Calculated properties

Calculations on the orthorhombic CuRb2Se4Ta(010) surface [Fddd] (6.9-Å-thick slab) with HISS (remark: doubtful: it includes the strain energy of another functional's geometry) yield a surface formation energy of 0.18 J m-2.
With PET-OMat-S (machine-learned potential), we obtain for monoclinic AlAu6Pd2 [C2/m] a mean atomic volume of 17.0 A^3/atom.
With HISS, we obtain for the Pb_Sb defect in rhombohedral NiSbSn [R-3m] (1 out of 8) a density of electronic states g(E) within roughly 0.4 eV on either side of the Fermi level of 0.373 states/eV per atom.
Calculations on the (001) surface of PbO2 [Pnnm] (8.5 Å film) with SCAN+rVV10 (remark: doubtful: it includes the strain energy of another functional's geometry) yield a surface formation energy of 1.50 J m-2.